Computed values

CrP<sub>2</sub> on 3C-SiC(001) by DFT-r2SCAN → interfacial energy γ 2.12 J m⁻²
film of Ni(111) (Fm-3m) on PtCoO<sub>2</sub>(0001) (R-3m) by r²SCAN+rVV10 → ideal work of separation 5.53 J m⁻², shortest nearest-neighbour distance across the interface 2.36 Å, work function of Ni minus that of PtCoO<sub>2</sub> -0.23 eV
InP0.5625Sb0.4375/Cd0.125Mg0.875Se0.5625Te0.4375 on InAs(110) by HSE06+SOC (remark: this method failed a lab check: barrier for electrons) → ΔE<sub>c</sub> (Cd<sub>0.125</sub>Mg<sub>0.875</sub>Se<sub>0.5625</sub>Te<sub>0.4375</sub> relative to InP<sub>0.5625</sub>Sb<sub>0.4375</sub>) 0.842 eV
WSe<sub>2</sub>(0001) (P6<sub>3</sub>/mmc) on top of LaYO<sub>3</sub>(100) (Pnma) by r²SCAN+rVV10 with HSE06 band edges → ΔE<sub>v</sub> (WSe<sub>2</sub> relative to LaYO<sub>3</sub>) 1.37 eV, ΔE<sub>c</sub> (WSe<sub>2</sub> relative to LaYO<sub>3</sub>) -3.57 eV
film of Rh(111) (Fm-3m) on CaAgP(10-10) (P-62m) by r²SCAN+rVV10 (remark: this method failed a lab check: work of separation) → ideal work of separation 3.14 J m⁻²
Cmcm Sr3Sn2O7(100) on I41/amd BaCu2O2(001) by r²SCAN+rVV10 → ideal work of separation 1.78 J m⁻², shortest nearest-neighbour distance across the interface 1.87 Å, dipole potential step across the interface -0.85 eV
film of VN(100) (Fm-3m) on TiN(100) (Fm-3m) by r²SCAN+rVV10 → ideal work of separation 3.63 J m⁻², shortest nearest-neighbour distance across the interface 2.05 Å, work function of VN minus that of TiN 0.86 eV
CuPd(110) bonded to YB<sub>6</sub>(111) by r²SCAN+rVV10 (remark: this method failed its lab check) → ideal work of separation 2.72 J m⁻², min(W<sub>sep</sub>, 2γ_metal) 2.72 J m⁻², contact angle 67 degrees